| Formula | Case | Theory | Remark | Lattice strain along c if the cell were freed [%] | Lattice strain perpendicular to c if the cell were freed [%] | Linear lattice strain per dopant density [Å³] | Computed change in the band gap from the dopants' lattice strain alone [eV] |
|---|---|---|---|---|---|---|---|
| Si3Ge (P-4m2) with Tl on 1.04% of the Si sites (3.8×10²⁰ cm⁻³) | ordered alloy, periodic array of neutral dopants, site beside 2 Si and 2 Ge, at the undoped r2SCAN lattice, site symmetry mm2 | r²SCAN | not checked against measurements; another form is close in energy, and other methods may prefer it | 0.197 | 0.149 | 4.38 | 0.009 |